Computed values

When the (10-1) surface of LiFe2I6 [C2/c] is calculated with r²SCAN, the surface energy is 0.0 J/m².
We ran r²SCAN on a Th4NiGe8(0 1 3) slab [Pmm2] (spin polarization neglected) and found that its surface energy is 1.1 J/m².
We ran r²SCAN on the (40-1) surface of LaTi6O12 [C2/m] and found that its surface energy is 0.9 J/m².
When a Sc4Pd7Ge6(2 1 1) slab [Im-3m] is calculated with r²SCAN, the surface energy is 1.4 J/m².
We ran r²SCAN on a NdTh(0001) slab [R-3m] and found that its surface energy is 1.0 J/m².
We ran r²SCAN on a CuBC4N4(1 1 0) slab [P-43m] and found that its surface energy is 0.3 J/m².
We ran r²SCAN on a NbNiGe(1 1 2) slab [Pnma] (spin polarization neglected) and found that its surface energy is 2.0 J/m².
We ran r²SCAN on a TiCrMn(1 0 1) slab [Amm2] and found that its surface energy is 2.4 J/m².
When a hexagonal Mn3Ga(20-21) slab is calculated with r²SCAN, the surface energy is 1.5 J/m².
We ran r²SCAN on a TaFeAs(0 1 1) slab [Pnma] and found that its surface energy is 1.5 J/m².
We ran r²SCAN on a Ca2Ir2Ge(0 0 1) slab [Immm] and found that its surface energy is 0.8 J/m².
When a Ti2SnO6(1 1 0) slab [P42/mnm] is calculated with r2SCAN+U+rVV10, the surface energy is 1.1 J/m².
When a Ti2VO5(1 1 -2) slab [C2/c] is calculated with r²SCAN, the surface energy is 1.4 J/m².
When a Pa3Ge(2 1 1) slab [Pm-3m] is calculated with r²SCAN, the surface energy is 1.7 J/m².
When the (11-1) surface of YGa3N4 [Cm] is calculated with r²SCAN, the surface energy is 1.2 J/m².
We ran r²SCAN on a (1 0 0) slab of Sb2(SeO3)2(SeO4) [C2/c] and found that its surface energy is 0.2 J/m².
We ran r²SCAN on a Sr6ZrO8(1 0 0) slab [Fm-3m] and found that its surface energy is 0.7 J/m².
When a VRe2O9(1 0 0) slab [P4/ncc] is calculated with r2SCAN+rVV10, the surface energy is 0.4 J/m².
When a palmierite-type Ba3V2O8(0001) slab is calculated with r2SCAN+rVV10, the surface energy is 0.7 J/m².
We ran r²SCAN on a Sr3Sc4O9(01-12) slab [R3] and found that its surface energy is 1.0 J/m².
When a PdCdSb(3 3 1) slab [F-43m] is calculated with r²SCAN, the surface energy is 0.8 J/m².
We ran r2SCAN+rVV10 on a beta-Na3PS4(1 1 0) slab and found that its surface energy is 0.4 J/m².
When the (110) surface of Tl2MnSnTe4 [I-42m] is calculated with r2SCAN+rVV10 (remark: may be polar), the surface energy is 0.5 J/m².
When a Fe3Ni4Al(0 0 1) slab [I4/mmm] is calculated with r²SCAN, the surface energy is 2.4 J/m².
We ran r²SCAN on a LiSi2P3(1 0 0) slab [Cmc21] and found that its surface energy is 0.7 J/m².
When a GdZnSn(10-13) slab [P63/mmc] is calculated with r²SCAN, the surface energy is 1.1 J/m².
We ran r²SCAN on the (112) surface of Sr3SiO5 [I4/mcm] and found that its surface energy is 1.1 J/m².
We ran r²SCAN on a tetragonal spinel CuMn2O4(1 1 0) slab and found that its surface energy is 0.6 J/m².
When a Mn3Fe5(2 2 1) slab [Cmmm] is calculated with r²SCAN, the surface energy is 2.2 J/m².
We ran r2SCAN+rVV10 on an AgIn3As2Se2(0 0 1) slab [P-4m2] and found that its surface energy is 0.3 J/m².
We ran r²SCAN on an alpha-Zn2V2O7(0 0 1) slab and found that its surface energy is 0.7 J/m².
We ran r2SCAN+U on the (10-12) surface of Mg2VO3 [P-3m1] and found that its surface energy is 1.2 J/m².